gaseous TiCl4(PH3) (name: tetrachloro(phosphine)titanium) was studied in r²SCAN-D4//ωB97X-D3(BJ) (remark: not checked against measurements; DFT may falsely share the charge between the ion's pieces), where its adiabatic ionisation potential (AIP) for forming the cation as weakly bound fragments equals 9.11 eV. an isolated pair of neutral Ti and Cr atoms (lowest electronic state found, classical scattering by the repulsive part of the potential, by centre-of-mass energy) was studied in scalar-relativistic MP2 (remark: not checked against measurements; less sure, as one determinant describes the pair poorly; far from CCSD(T), as second order isn't enough), where its diffusion cross-section Q⁽¹⁾ at E = 100 eV equals 2.80 Å², its diffusion cross-section Q⁽¹⁾ at E = 300 eV equals 1.78 Å², its diffusion cross-section Q⁽¹⁾ at E = 1000 eV equals 0.981 Å² and its diffusion cross-section Q⁽¹⁾ at E = 3000 eV equals 0.478 Å². Within HSE06, Al on In's site with added H near the interface of amorphous HfO2 on amorphous In3GaZn2O8 (6.9 Å into the amorphous In3GaZn2O8 from interface 1) (remark: one site in one model; includes a wider rearrangement of the stack; not checked against measurements) is found to have a H binding energy relative to interstitial H 6.3 Å into a-In₃GaZn₂O₈, positive if bound, E_F at the VBM of a-In₃GaZn₂O₈ of 0.47 eV, a binding energy (positive if bound) relative to interstitial H 6.3 Å into the amorphous In₃GaZn₂O₈, Fermi level at mid-gap of amorphous In₃GaZn₂O₈ of 0.47 eV and a binding energy versus interstitial H 6.3 Å into amorphous In₃GaZn₂O₈, positive if bound, n-type limit with E_F at the a-In₃GaZn₂O₈ CBM of 0.47 eV. The etch step (*Ge)2(*GeH)SiF + HF(g) + H2O(g) → (*Ge)2SiF2 + *GeH2 + H2O(g) (HF breaking the Si-Ge dimer bond, with H2O as the proton's relay) on Si0.5Ge0.5(100)-(2×1), with one H on each dimer atom (at a site where one Si atom starts bonded to F at 1.61, Ge at 2.38, Ge at 2.39, Ge at 2.45 Å, 1.22 nm² cell) was studied in ωB97M-V//r²SCAN+rVV10 (remark: r2SCAN+rVV10 missed its lab check on barriers; a higher saddle may lie on the way; a lower path may exist; one random arrangement of the alloy; the saddle covers only a later part of the step; the saddle covers only part of the step), where its reverse barrier from the adsorbed products equals 1.84 eV. a regular Si-Si bond with added F near the interface of SiO2 on Si(001) (model 3) (1.6 Å into the Si from interface 1) was studied in r²SCAN (remark: one site in one model; shallow levels aren't counted; the passivant doesn't stay bonded at the defect; the defect moves or rebonds away from this site), where its charge state stable for all Fermi levels in the Si band gap equals 0.00 e. An H atom (neighbours Zn at 1.71 Å (which has 4 O), Zn at 1.80 Å (4 O); nearest O at 2.58 and 2.69 Å) at an O vacancy holding two H (charge 0; as two H on metals; the missing O was bonded to 2 In, 1 Ga and 1 Zn; nearest metals Ga at 2.1 Å, In at 2.2 Å, Zn at 2.3 Å, In at 2.5 Å and Zn at 3.2 Å) in am-InGaZnO₄ was studied in LAK on r²SCAN geometries (remark: such values missed their lab check, which had only other elements; a learned potential made the glass; the sign means little, as η is near 1), where its ²H C_Q equals -0.032 MHz and its electric-field-gradient (EFG) asymmetry η equals 0.98. An O atom (neighbours Zn at 1.94 Å (which has 3 O), Zn at 1.96 Å (4 O), In at 2.16 Å (3 O), In at 2.17 Å (5 O); 2.89 Å from the defect) at an O vacancy holding one H (charge -1; as H on metal; the missing O was bonded to 3 In and 1 Zn; nearest metals Zn at 1.8 Å, In at 2.2 Å, In at 2.7 Å, In at 2.8 Å and In at 3.4 Å) in non-crystalline In–Ga–Zn oxide with [In]:[Ga]:[Zn] = 2:1:1 was studied in LAK on r²SCAN geometries (remark: such values missed their lab check; a learned potential made the glass; it may ionize in a larger cell; metals trap two of the electrons, and in HSE06 such forms are almost never as stable as charge +1), where its nuclear quadrupole coupling constant C_Q of ¹⁷O equals 1.57 MHz and its electric-field-gradient (EFG) asymmetry η equals 0.37. An In atom (bonded to 5 O; 3.97 Å from the defect) at interstitial H (charge -1; as a hydroxyl; nearest metals Zn at 2.6 Å, In at 2.6 Å, In at 2.7 Å, Ga at 2.8 Å and Ga at 3.1 Å) in non-crystalline In–Ga–Zn oxide with [In]:[Ga]:[Zn] = 4:2:3 was studied in LAK on r²SCAN geometries (remark: such values missed their lab check, which had only other elements; a learned potential made the glass; it may ionize in a larger cell; metals trap two of the electrons, and in HSE06 such forms are almost never as stable as charge +1), where its QCC C_Q for In-115 equals 310 MHz. ZnO (wurtzite, P6_3mc) ((0001) film, -3% biaxial strain, homogeneous polarization switching via the h-BN-like structure) was studied in LDA (remark: not checked against measurements), where its ferroelectric switching energy barrier equals 490.4 meV per formula unit. the aqueous cleavage of the Si-Si bond of SiH2(OH)-SiH2BH3⁻ (a cluster model of boron-doped silicon) by water (adduct-free direct route in pure H₂O, 3 explicit waters in addition to the reactants) was studied in ωB97M-V/C-PCM//B3LYP-D4 (remark: this method missed its lab check; the change with temperature is unreliable), where its log10 of the per-bond transition state theory rate in s⁻¹ at 80 °C in pure H2O equals -15.9 and its log10 of the per-bond transition state theory rate in s⁻¹ at 160 °C in pure H2O equals -12.4. the ligand dissociation step *Al(CH₃CH(CH₂)CH₃)3 → *Al(CH₃CH(CH₂)CH₃)2 + *CH₃CH(CH₂)CH₃ over the Al–Ir-terminated IrAl (110) facet was studied in harmonic transition-state theory on optB88-vdW//rev-vdW-DF2 (remark: the same calculation in rev-vdW-DF2 missed its lab check on barriers; no saddle, as the path falls straight to the products), where its log10 k_f(200 °C) in s⁻¹ equals 12.8, its log10 k_f(300 °C) in s⁻¹ equals 12.8, its log10 k_f(400 °C) in s⁻¹ equals 12.8, its log10 of the reverse rate constant in s⁻¹ at 300 °C, per site at unit coverages equals 4.3 and its log10 of the reactive sticking coefficient at 300 °C equals 0.0. oxygen-deficient ferroelectric o-phase HfO₂ (Pca2_1), uncompensated, O-site vacancy fraction 6.25% (no applied stress, Hf₃₂O₆₀ model cell, single-domain crystal, axis convention: 1 the longest axis, 3 parallel to P on the fluorite-referenced branch) was studied in r²SCAN (remark: not checked against measurements), where its stiffness matrix element C44 equals 95 GPa, its stiffness matrix element C55 equals 92 GPa and its stiffness matrix element C66 equals 135 GPa. Within PBEsol + defect scattering theory, a tantalum-on-silicon substitution in TiSi₂ (titanium disilicide) (No. 70) (lattice parameters ordered a < b < c) (remark: not checked against measurements) is found to have a direction-averaged residual resistivity per atomic percent in the dilute limit of 29.8 μΩ cm per at.%. Within RPBE, a single antimony atom on the (110) face of molybdenum (remark: the same calculation in r2SCAN+rVV10 missed its lab check on barriers) is found to have an activation energy for adatom hopping along the easiest direction of 0.544 eV. A titanium interstitial defect in GaN (gallium nitride) (charge +1, spin 3/2, about C3v symmetry, nucleus: Ti with 6 N at 2.18 to 2.38 Å and 6 Ga at 2.34 to 2.56 Å, part of the defect and with the most spin) was studied in HSE06 (remark: transition-metal guests' couplings missed their lab check; the ground state is unsure; the orbital term is left out, and may be large), where its A_dip(⁴⁷Ti) (A∥ = A_iso + 2A_dip) equals -0.53 MHz. the gas-phase reaction PbEt4 → PbHEt3 + C2H4 was studied in ωB97M-V//PBE0-D3(BJ) (remark: not checked against measurements), where its molar enthalpy of reaction, Δ_rH_m, at 298 K equals 99.0 kJ mol⁻¹, its Δ_rG (298 K, 1 bar) equals 60 kJ mol⁻¹, its Δ_rG (500 K, 1 bar) equals 30 kJ mol⁻¹ and its Δ_rG (700 K, 1 bar) equals 1 kJ mol⁻¹. Within PBEsol on HSE06 geometries, a gallium-on-silicon substitution in β-silicon nitride (No. 176) (charge 0, spin 1/2, about Cs symmetry, nucleus: Si with 4 N at 1.69 to 1.75 Å, 4.45 Å from the atom with the most spin, mean of 2 alike) is found to have a Voronoi atomic spin population ρ of -0.001 electrons. an isolated Au⁰–Bi⁰ atom pair (b = 0 trajectory on the lowest electronic state found, as a function of relative translational energy) was studied in scalar-relativistic r²SCAN (remark: not checked against measurements), where its classical turning point at 300 eV equals 1.071 Å, its classical turning point at 1000 eV equals 0.812 Å and its classical turning point at 3000 eV equals 0.608 Å. Platinum diffusing by the vacancy mechanism in TaC (tantalum carbide) (No. 225) (substituting for C, as a complex with a vacant C site) was studied in PBEsol on r²SCAN geometries (remark: the same calculation in r2SCAN missed its lab check), where its activation energy for diffusion with a frozen-in vacancy concentration equals 3.23 eV. EtCpH adsorbed on Ru/Si-terminated CsCl-type RuSi(110) (EtCpH: 1-ethylcyclopentadiene) was studied in rev-vdW-DF2 (remark: this method missed its lab check on binding energies), where its ΔG of adsorption at 200 °C and a pressure of 10 Pa, harmonic adsorbate model equals 0.01 eV, its ΔG of adsorption at 300 °C and a pressure of 10 Pa, harmonic adsorbate model equals 0.31 eV and its ΔG of adsorption at 400 °C and a pressure of 10 Pa, harmonic adsorbate model equals 0.60 eV. Within r²SCAN+rVV10 with PBEsol's Born charges and ε∞, TiO₂ in the rutile structure with Pb on 1 of the Ti sites and F on 2 of the O sites in 8 formula units (clamped single-domain crystal at 0 K, lowest-energy atomic arrangement found, optimized at zero stress, space group Imm2, referred to ideal rutile axes a ≤ b) (remark: this method missed its lab check; undoped rutile TiO2 comes out much too soft) is found to have a smallest principal value of the zero-frequency dielectric tensor of 14.8, a middle eigenvalue of the static dielectric tensor of 33.9 and a static relative permittivity ε_r (maximum principal value) of 54.0. (001)-oriented monoclinic ZrO₂ after surface hydroxylation (7.5 × 10¹⁴ OH/cm² in bridging sites) was studied in HSE06 ΔSCF on r²SCAN+rVV10 geometries (remark: its lab check passed, but had no case like this; its calibration, in a metal, may not carry over), where its zirconium 3d5/2 ionisation energy (interior line, approx. 5 Å below the surface, relative to vacuum, calibrated against a single measured line) equals 186.68 eV. Within transition-state theory on optB88-vdW//r²SCAN+rVV10 (no better than guessing on published processes), the initial uptake of Hf(NO3)4 after the inhibitor aniline (100 Pa; a full layer wherever it stays) on pair of bare Cu(111) and, as its reference, amorphous SiO₂ with 4.1 OH/nm² (partial pressure of the precursor: 10 Pa) (remark: r2SCAN+rVV10 missed its lab check on sticking probabilities; first steps on ideal surfaces, not a film's selectivity; one patch of a glass that a learned potential made; the limits are for a further step that takes 1 s or no time; the slab has a lower form; this approach missed its lab check on selectivity; uptake on Cu(111) is rough) is found to have a lower bound on log10(r_uptake on Cu(111) / r_uptake on SiO₂) at 150 °C of 0.0 and an upper limit of log10(R_Cu(111)/R_SiO₂) for uptake at 150 °C of 1.5. Within rev-vdW-DF2, Sn substituting for S in free-standing monolayer 1T-HfS₂ (remark: depends on the cell's size; a carrier spreads over the cell; not checked against measurements) is found to have a formation energy when neutral (from α-Sn and α-S) of 3.62 eV. HfCp2Me2 adsorbed on amorphous SiO2 with 4.1 Si-CH3 per nm² (molecular adsorption, coverage 0.69 nm⁻²) was studied in r²SCAN+rVV10 (remark: not checked against measurements; one small patch, and a learned potential made the glass), where its energy of adsorption, negative when adsorption is favorable equals -0.60 eV. Tris(dimethylamino)silane adsorbed on a full inhibitor layer of butanethiol (bound by BuSH → C4H9* + S* + ½ H2; 2.7 per nm²), less one molecule per cell, on bare W(110) slab (surface cell area 1.48 nm²) was studied in r²SCAN+rVV10 (remark: not checked against measurements), where its energy of molecular adsorption, with negative values meaning bound equals -0.94 eV. A surface Si atom (bonded to 4 Ni and Si, and to Pt of the adsorbate; 0.2 Å above the adsorbate-free surface's top heavy atom) beside intact adsorbed Pt(MeCp)Me3 on NiSi(010) (clean surface, Pnma indexing, b = shortest axis) (surface coverage 0.89 nm⁻²) was studied in RPBE ΔSCF on r²SCAN+rVV10 geometries (remark: its lab check passed, but had no case like this; the thin slab distorts; the surface is metastable, as it has a lower form; partly dissociated, with a bond stretched by over 18%; at best metastable, as a reacted form is lower), where its E_B(Si 2p3/2) (E_F = 0, calibrated to one experimental line) equals 98.96 eV and its silicon 2p3/2 core-electron binding energy shift (ΔCEBE) from the same level in the substrate equals -0.72 eV. Within LAK on r²SCAN geometries, an O vacancy holding two H (charge +1; as H2; the missing O was bonded to 1 In and 2 Ga; nearest metals Ga at 2.1 Å, In at 2.5 Å, Ga at 2.6 Å, Ga at 2.9 Å and Ga at 3.4 Å) in non-crystalline In–Ga–Zn oxide with [In]:[Ga]:[Zn] = 1:4:1 (remark: not checked against measurements; a learned potential made the glass; this form is never the stable one in HSE06) is found to have a root-mean-square width of the entire electron spin resonance spectrum arising from indium, gallium and hydrogen hyperfine interactions of 63.2 mT, a standard deviation σ of the entire In, Ga and H hyperfine pattern in ESR after removing the nucleus with the largest contribution of 24.5 mT and a spin-density participation ratio normalised to a cell of about 170 atoms of 0.044. A loss peak (mostly the Si-H stretch of SiH bonded to three Si) in the infrared difference spectrum (after less before, reacting groups only, field normal to the surface, 20 cm-1 line width) of the step AsH3(g) → AsH2* + H* (at two bonded surface atoms (bare Si and bare Si)) on H/Si(110) (H-capped everywhere but the reacting site) (1.3 nm² surface cell) was studied in r²SCAN+rVV10 (remark: not checked against measurements; this method's intensities are noisy on Si and Ge, and weak ones by twofold or more; the product may have lower forms), where its IR int. loss (normalized per cell, height-matched single line) equals 15 km/mol. the gas-phase dissociation NEt⁻ → CH3CHN + H⁻ (parent molecule: ethylnitrene) was studied in ωB97M-V//ωB97X-D3(BJ) (remark: not checked against measurements), where its energy of dissociation at 0 K equals 0.73 eV. H interstitial near SiO₂ on polar-face 4H-SiC (1.2 Å into the amorphous SiO2 from interface 1, the Si face, (0001), of 4H-SiC against SiO2, bonded to 1 C at charge +2, bonded to 1 Si at charge -1, Fermi level at the VBM of 4H-SiC, against H2 molecules) was studied in HISS (remark: one site in one model; includes a wider rearrangement of the stack; not checked against measurements), where its defect formation energy E_f for q = +2 equals -2.63 eV and its defect formation energy E_f for q = -1 equals 2.55 eV. Within vdW-DF2, H₂S on Ru(0001) precovered with 0.25 ML O in hcp sites, (2×2) cell (molecular adsorption, coverage 0.99 nm⁻²) (remark: not checked against measurements) is found to have an energy of adsorption, negative when adsorption is favorable of -0.88 eV.